DFT results

N on Si's site near the interface of pseudomorphic Si0.75Ge0.25 on Si(001), 0.3 Å into the Si0.75Ge0.25 from interface 1, at a site bonded to 1 Ge + 3 Si by HSE (remark: one site in one model; shallow levels aren't counted) => stable defect charge at EF − EV = 0, with EV that of Si0.75Ge0.25 1 e, stable defect charge state at EF = EC of Si0.75Ge0.25 -1 e
Pt on Si's site near the interface of SiO2 on Si0.75Ge0.25(001) strained to Si, 3.4 Å into the Si0.75Ge0.25 from interface 1 by TASK (remark: one site in one model; shallow levels aren't counted) => stable defect charge at EF − EV = 0, with EV that of Si0.75Ge0.25 0.00 e, stable defect charge state at EF = EC of Si0.75Ge0.25 -1 e